{"compound": "NaCuSe", "space_group": "P4/nmm, #129", "system": "+2% uniaxial strain along [110]", "method": "LDA", "frequency of the lowest Γ-point optical mode (negative values denote imaginary frequencies) [cm^-1]": 42.41}
{"compound": "In2Al3P2As3", "space_group": "R3m", "system": "-0.5% biaxial strain in the (11-20) plane", "method": "PBEsol", "calculated min. direct gap [eV]": 0.904}